Computed values

* monoclinic hafnia, carbon at the oxygen position (CO): DFT (r2SCAN) metastable (+5/+4) thermodynamic transition level above the valence band edge 0.58 eV, metastable (+3/+2) thermodynamic transition level above the valence band edge 2.12 eV, metastable (+2/+1) thermodynamic transition level above the valence band edge 1.99 eV, metastable (+1/0) thermodynamic transition level above the valence band edge 2.31 eV, metastable acceptor ionization energy (0/-1) 1.99 eV, metastable (-1/-2) thermodynamic transition level above the valence band edge 2.26 eV
* hafnon (hafnium silicate), fluorine at the oxygen position next to boron at the silicon position (FO–BSi): DFT (r2SCAN) metastable acceptor ionization energy (0/-1) 6.08 eV, metastable (-1/-2) thermodynamic transition level above the valence band edge 5.21 eV
* alpha-aluminum oxide [#167], carbon at the aluminum position (CAl): PBE0 metastable (-1/-2) thermodynamic transition level above the valence band edge 6.60 eV
* alpha-quartz SiO2 [P3221], Ga on Si's site next to N on O's site: hybrid DFT (HSE06) (remark: the host may rearrange around Ga_Si–N_O(+3); Ga_Si–N_O(+3) may not be converged) metastable (+3/+2) thermodynamic transition level above the valence band edge 1.08 eV, metastable (+3/+2) thermodynamic transition level below the conduction band edge 6.70 eV
* hexagonal lanthana [#164], yttrium at the lanthanum position next to nitrogen at the oxygen position (YLa–NO): hybrid DFT (HSE06) (remark: the host may rearrange around N_O–Y_La(+2)) metastable (+2/+1) thermodynamic transition level above the valence band edge 2.14 eV, metastable (+2/+1) thermodynamic transition level below the conduction band edge 3.16 eV
* bixbyite indium(III) oxide [#206], missing indium atom next to nitrogen at the oxygen position (VIn–NO): hybrid DFT (HSE06) metastable (+1/0) thermodynamic transition level above the valence band edge 2.36 eV, metastable donor ionization energy (+1/0) 0.24 eV
* gallium arsenide (GaAs), tellurium at the arsenic position next to tin at the gallium position (TeAs–SnGa): hybrid DFT (HSE06) metastable (+2/+1) thermodynamic transition level above the valence band edge 1.32 eV, metastable (+2/+1) thermodynamic transition level below the conduction band edge 0.03 eV, metastable (+1/0) thermodynamic transition level above the valence band edge 0.96 eV, metastable donor ionization energy (+1/0) 0.39 eV
* gallium nitride (GaN), calcium at the gallium position next to calcium at the gallium position (CaGa–CaGa): hybrid DFT (HSE06) metastable acceptor ionization energy (0/-1) 0.47 eV, metastable (0/-1) thermodynamic transition level below the conduction band edge 2.72 eV
* zircon (ZrSiO₄), nitrogen at the oxygen position next to aluminum at the silicon position (NO–AlSi): DFT (r2SCAN) metastable (+1/0) thermodynamic transition level above the valence band edge 0.87 eV, metastable acceptor ionization energy (0/-1) 1.25 eV
* anatase titanium dioxide, nitrogen at the oxygen position next to nitrogen at the oxygen position (NO–NO): DFT (r2SCAN) (remark: a level of N_O–N_O may be missing) metastable (+5/+4) thermodynamic transition level above the valence band edge -0.25 eV, metastable (+4/+3) thermodynamic transition level above the valence band edge 2.01 eV, metastable (+3/+2) thermodynamic transition level above the valence band edge 1.57 eV, metastable (+2/+1) thermodynamic transition level above the valence band edge 2.56 eV, metastable (+1/0) thermodynamic transition level above the valence band edge 2.40 eV, metastable acceptor ionization energy (0/-1) 2.52 eV
* ordered Hf₀.₅Zr₀.₅O₂ [#7], hydrogen interstitial next to silicon at the hafnium position (Hᵢ–Si_Hf), an ordered alloy: DFT (r2SCAN) metastable (+1/0) thermodynamic transition level above the valence band edge 4.00 eV, metastable acceptor ionization energy (0/-1) 1.62 eV
* monoclinic zirconium dioxide [#14], native oxygen interstitial (Oᵢ): hybrid DFT (HSE06) metastable (+2/+1) thermodynamic transition level above the valence band edge 1.00 eV, metastable (+2/+1) thermodynamic transition level below the conduction band edge 4.21 eV, metastable (+1/0) thermodynamic transition level above the valence band edge 0.95 eV, metastable donor ionization energy (+1/0) 4.26 eV, metastable acceptor ionization energy (0/-1) 2.93 eV, metastable (0/-1) thermodynamic transition level below the conduction band edge 2.28 eV
* beta-Si3N4 [P63/m], Si on N's site next to a vacancy of N: PBE0 metastable acceptor ionization energy (0/-1) 4.03 eV, metastable (-1/-2) thermodynamic transition level above the valence band edge 4.01 eV
* magnesium oxide (MgO), titanium at the magnesium position next to gallium at the magnesium position (TiMg–GaMg): PBE0 metastable (+1/0) thermodynamic transition level above the valence band edge 5.97 eV, metastable acceptor ionization energy (0/-1) 5.93 eV
* aluminum arsenide (AlAs), missing arsenic atom next to beryllium at the aluminum position (VAs–BeAl): hybrid DFT (HSE06) metastable (+2/+1) thermodynamic transition level above the valence band edge 0.84 eV, metastable (+2/+1) thermodynamic transition level below the conduction band edge 1.25 eV, metastable (+1/0) thermodynamic transition level above the valence band edge 0.49 eV, metastable donor ionization energy (+1/0) 1.60 eV
* zinc telluride (ZnTe), nitrogen at the tellurium position next to nitrogen at the tellurium position (NTe–NTe): DFT (r2SCAN) (remark: a lower state of N_Te–N_Te(-1) may be missing) metastable (-1/-2) thermodynamic transition level above the valence band edge 0.28 eV